Calculated properties

RPBE predicts that zirconium at the Σ7 (0001) twist grain boundary in hexagonal close-packed ruthenium (solute coverage of one atom per 1.33 nm²) (remark: the same calculation in r2SCAN missed its lab check) has an energy change on moving the solute from a substitutional site in bulk Ru to the most stable segregation site of -0.58 eV.